Q: What does optB88-vdW//rev-vdW-DF2 give for CuI* on θ-CuAl$_2$(001) (Al-terminated) precovered with 15.7 Al nm⁻² (A = 1.46 nm²) (remark: the same calculation in rev-vdW-DF2 missed its lab check on clean surfaces; the surface itself rearranges; it may split as it lands)?
A: The E$_{ads}$ (negative if bound) is -3.40 eV and the change in adsorption energy relative to the clean surface (positive = weaker binding) is -0.22 eV.

Q: What does DFT-HSE06 give for O vacancy with added H near the amorphous HfO$_2$/amorphous Al$_2$O$_3$ interface (d$_{int}$ = 0.1 Å (in a-Al$_2$O$_3$, from interface #1)) (remark: one site in one model; a metastable level; the glass itself may hold the carrier; this method missed its lab check)?
A: The thermodynamic transition level ε(+1/0) relative to the valence band maximum of amorphous HfO$_2$ is 4.77 eV.

Q: What does HSE06 on r²SCAN geometries give for an O atom (bonded to 1 Ga and 2 Zn at 1.85 to 1.95 Å) in amorphous gallium zinc oxide with an atomic Ga:Zn ratio of 2:1 (quenched structure 7, no defects) (remark: such values missed their lab check; a learned potential made the glass; the sign means little, as η is near 1)?
A: The NQCC C_Q for ¹⁷O is -5.38 MHz.

Q: What does r²SCAN ΔSCF on r²SCAN+rVV10 geometries give for a C atom (bonded to 3 H and N; one of 4 alike) of intact adsorbed SiMe2(NMe2)2 on bare Al(111) (coverage 0.91 per nm²) (remark: not checked against measurements)?
A: The initial-state part of the C 1s shift (relative to C bonded to 3 H and N in gaseous SiMe2(NMe2)2, after adding the adsorbate-free surface's work function) is 1.57 eV.

Task: estimate the RPBE//r²SCAN+rVV10 result for a neutral Sn atom on Si's site in clean silicon (001) 2×1 surface under an equibiaxial in-plane strain of +3.0% (surface supercell of 2.51 nm²) (remark: r2SCAN+rVV10 missed its lab check).
Answer: E(top layer) − E(layer 9) -0.96 eV, segregation energy from the ninth to the second atomic layer, negative if favourable -0.33 eV, E(layer 3, between dimer rows) − E(layer 9) -0.38 eV, E$_{seg}$, 9th → 3rd layer, under a dimer row (negative if favorable) -0.09 eV, layer-9-to-layer-4 segregation energy, inter-row position, negative values favour segregation -0.26 eV and segregation energy from the ninth to the fourth atomic layer (under a dimer row), negative if favourable 0.12 eV

Q: What does DFT-HSE06 give for B on C's site next to S on C's site in C (space group Fd-3m) (charge 0, spin 1/2, about Cs symmetry, nucleus: C with 4 C at 1.53 to 1.56 Å, 2.98 Å from the atom with the most spin, mean of 2 alike)?
A: The isotropic ¹³C hyperfine coupling constant is 27.7 MHz, the ¹³C anisotropic hyperfine parameter b (A∥ = a + 2b) is 0.80 MHz, the Voronoi spin population of the atom is 0.007 electrons, the s-orbital spin population in the atom's PAW sphere is 0.004 electrons and the integrated p spin density inside the atomic PAW sphere is 0.002 electrons.

Q: What does DFT-r2SCAN give for Ga on Cu's site in amorphous Cu50Ta50 (mean over sites) (remark: not checked against measurements; a learned potential made the glass; only 2 sites gave a value; sites were chosen for an easy hop of the host's atom)?
A: The impurity–vacancy binding energy with a neighboring V_Cu (positive values mean attraction) is 0.19 eV and the E$_m$ into a neighbouring V_Cu is 0.71 eV.

Task: estimate the HSE06 ΔSCF on r²SCAN geometries result for an Y atom occupying a Ca lattice site complexed with a Ca-site vacancy (Y$_{Ca}$–V$_{Ca}$) in calcium fluoride (CaF$_2$) (space group No. 225) (charge -1, atom: F with 1 Y at 2.18 Å and 2 Ca at 2.32 Å, 2.2 Å from the defect) (remark: such values missed their lab check, which had only other elements).
Answer: F 1s XPS chemical shift relative to the defect-free host -0.42 eV

Q: What does RPBE on r²SCAN+rVV10 geometries give for a shorted capacitor of tetragonal (P42/nmc) ZrO2 (100) between Ta-ended TaN(111) electrodes (8 cation planes thick, clamped to the polar phase's lattice, pseudocubic indices, fourfold axis in the plane along the polar phase's long axis, rock-salt TaN strained to fit the film, abrupt single-domain model) (remark: the same calculation in HSE06 missed its lab check; an electrode reconstructed; a band edge may be pinned at the Fermi level)?
A: The mean electron SBH of the two contacts is 0.39 eV and the hole Schottky barrier φ$_p$ (top and bottom interface average) is 3.75 eV.

Task: estimate the DD-RSH-CAM result for Sc on Ge's site in Ge4SeS3 (space group P-1) (an ordered alloy, on the 2i site with 3 S neighbours at a mean 2.44 Å) (remark: a less sure level; less sure for a partly filled d or f shell; this method missed its lab check).
Answer: transition level ε(0/1+) measured from the VBM 1.25 eV and donor ionization energy (0/1+) 0.32 eV

Task: estimate the PBEsol at r²SCAN's lattice result for a B atom occupying an Al lattice site complexed with a Ca atom occupying an Al lattice site (B$_{Al}$–Ca$_{Al}$) in w-AlN (Cs geometry, charge q = -1).
Answer: shortest B–N bond length at the defect 1.459 angstrom

Q: What does r²SCAN-D4/SMD//B3LYP-D4 give for the aqueous cleavage of the Ge-Si bond of GeH2(SiH3)-SiH3 (a cluster model of SiGe) by OH⁻ (2 further explicit waters, etchant at 1 mol/L, direct path with no adduct) (remark: this method missed its lab check; ωB97M-V's barriers for Ge and SiGe are far above those from measured etch rates)?
A: The maximum Gibbs energy rise from the reactants or any minimum to a later transition state at 25 °C is 103.3 kJ mol⁻¹ and the log10 of the per-bond transition state theory rate in s⁻¹ at 25 °C in 1 M etchant is -5.3.

Q: What does DFT-r2SCAN give for a Cl interstitial (Cl$_{i}$) in iridium oxide (IrO$_2$) (space group No. 136) (most stable configuration, Cl on the site of a displaced O atom, 3 Ir and 2 O neighboring Cl, host O left off lattice positions, Cl from HCl with H$_2$ evolution) (remark: not checked against measurements)?
A: The E$_{sol}$ (no ZPE) is 7.12 eV and the dissolution energy including zero-point vibrational energy is 7.14 eV.

Q: What does DFT-HSE06 give for interstitial O near the interface of amorphous Al2O3 on amorphous In3GaZn2O8 (1.3 Å into the amorphous Al2O3 from interface 1, bonded to 2 O at charge +2, bonded to 3 Al at charge -2) (remark: one site in one model; its depth differs with its charge)?
A: The total spin magnetisation in charge state +2 is 0.00 μ_B, the d$_{min}$ of the O atom (bond to O, q = +2) is 1.385 angstrom and the atomic charge of O in the intrinsic atomic orbital basis, charge state +2 is 0.01 e.

Task: estimate the PBEsol at r²SCAN's lattice result for a H interstitial (H$_{i}$) in cubic ZnS (charge -1, C2v symmetry, local vibrational mode: the 3rd highest of 3, a bend or wag of H across its bonds to Zn and Zn).
Answer: harmonic frequency calculated in the 64-atom host supercell with one k-point 789 1/cm

Q: What does DFT-HSE06 give for a Ga-on-P antisite (Ga$_{P}$) in zinc-blende GaP (space group No. 216) (lowest-energy configuration for each charge state) (remark: the spin is unsure; not checked against measurements)?
A: The ε(0/-1) − E$_{VBM}$ at ΔV/V = -1.5% (hydrostatic) is 0.839 eV, the ε(0/-1) − E$_{VBM}$ at ΔV/V = +1.5% (hydrostatic) is 0.844 eV, the charge transition level ε(0/-1) relative to the VBM at -2% biaxial strain in the (001) plane, most favorable defect orientation is 0.812 eV, the charge transition level ε(0/-1) relative to the VBM at +2% biaxial strain in the (001) plane, most favorable defect orientation is 0.699 eV, the ε(0/-1) − E$_{VBM}$ for the lowest-energy orientation under [110] uniaxial stress at -1% strain is 0.753 eV and the ε(0/-1) − E$_{VBM}$ for the lowest-energy orientation under [110] uniaxial stress at +1% strain is 0.831 eV.

Task: estimate the LAK on r²SCAN geometries result for an O atom (bonded to 3 In and 1 Ga; 2.95 Å from the defect) at an O vacancy (charge 0; the missing O was bonded to 4 In; nearest metals In at 1.7 Å, In at 2.3 Å, In at 2.6 Å, In at 2.7 Å and Ga at 2.9 Å) in amorphous indium gallium oxide with an atomic In:Ga ratio of 3:1 (remark: such values missed their lab check; a learned potential made the glass; it may ionize in a larger cell).
Answer: NQCC C_Q for ¹⁷O -3.07 MHz

Task: estimate the LAK with a full core hole on r²SCAN geometries result for an O atom (of a hydroxyl; neighbours Ga at 1.82 Å (which has 4 O), Ga at 1.97 Å (6 O); H at 0.979 Å; 0.98 Å from the defect) at interstitial H (charge +1; as a hydroxyl; nearest metals Ga at 2.3 Å, Ga at 2.4 Å, Ga at 2.5 Å, Ga at 2.5 Å and Ga at 3.1 Å) in amorphous gallium zinc oxide with an atomic Ga:Zn ratio of 5:1 (remark: such values missed their lab check; a learned potential made the glass).
Answer: O K-edge XANES onset shift (same atom, with defect minus without) 1.98 eV and shift in the center of gravity of the O K-edge absorption relative to the same atom without the defect 0.88 eV

Q: What does r²SCAN molecular dynamics give for one impact of a neutral 25 eV H atom on unterminated amorphous Al$_2$O$_3$ (along the normal, targeting a point 0.1 Å from the highest Al, on a line 0.10 Å from Al 0.5 Å below the top and 1.69 Å from O at the top, slab at 0 K) (remark: not checked against measurements; one trajectory, not a mean; a learned potential made the glass)?
A: The kinetic energy of the scattered H is 21.91 eV, the retained energy fraction of reflected H is 87.6 %, the exit angle of the scattered H from the surface normal is 22 deg and the scattering angle θ of reflected hydrogen (from the direction of incidence) is 158 deg.

Q: What does RPBE//r²SCAN+rVV10 give for the ligand transfer F* + NbCl5 → Cl* + NbFCl4, which hands Cl to a top Zr atom (originally bonded to 5 F and 3 O) on fluorinated monoclinic ZrO$_2$($\bar{1}$11) surface at a F coverage of 18.0 nm⁻² (cell area 1.33 nm²) (remark: not checked against measurements; other bonds change too; the product has a lower form; the starting site has a lower form; the surface is metastable, as it has a lower form)?
A: The overall reaction energy, separated reactants to separated products is 1.23 eV and the desorption energy of the gaseous reaction product is 0.00 eV.

Task: estimate the binary-encounter-Bethe (BEB) theory on G0W0 levels//ωB97X-D3(BJ) result for gaseous TaH4 (name: tantalum tetrahydride) (remark: not checked against measurements).
Answer: ⟨σ$_{ion}$ v⟩ for Maxwellian electrons at kT_e = 2 eV 4.2e-16 m³/s, ⟨σ$_{ion}$ v⟩ for Maxwellian electrons at kT_e = 3 eV 2.8e-15 m³/s, ⟨σ$_{ion}$ v⟩ for Maxwellian electrons at kT_e = 5 eV 1.5e-14 m³/s and ⟨σ$_{ion}$ v⟩ for Maxwellian electrons at kT_e = 10 eV 6.8e-14 m³/s

Q: What does harmonic transition-state theory on optB88-vdW//rev-vdW-DF2 give for the reaction RuCp2* → Ru(Cp)* + (Cp)* on Ru(10-15) (remark: the same calculation in rev-vdW-DF2 missed its lab check on barriers; an adsorbate's ring lies on the surface, and has nearly left its metal; DFT didn't follow the whole path)?
A: The log10 of the reverse rate constant in s⁻¹ at 300 °C, per site at unit coverages is -3.8.

Q: What does r²SCAN+rVV10 give for niobium atom replacing tellurium in a free-standing 2H-MoTe$_2$ monolayer (remark: a lower bound, as the guest's own compounds aren't counted; not checked against measurements)?
A: The E^f(q = 0) at the Mo-rich limit, Nb chemical potential set by bulk bcc Nb is 2.91 eV and the E^f(q = 0) at the Te-rich limit, Nb chemical potential set by bulk bcc Nb is 3.24 eV.

Task: estimate the rev-vdW-DF2 result for Al(C$_2$H$_5$)$_3$F adsorbed on the Al/Ru termination of RuAl(110) (remark: a bond is so stretched that an adsorbate may be little more than its pieces; some starts fell apart, so it may be short-lived).
Answer: shortest Al–Ru bond length between adsorbate and surface 2.58 angstrom, minimum Al-Al bond length between adsorbate and surface 2.85 angstrom, shortest C–Ru bond length between adsorbate and surface 2.23 angstrom, shortest H–Ru bond length between adsorbate and surface 1.90 angstrom, length of the longest C-C bond within the adsorbed species 1.53 angstrom and C–H bond length in the adsorbate 1.15 angstrom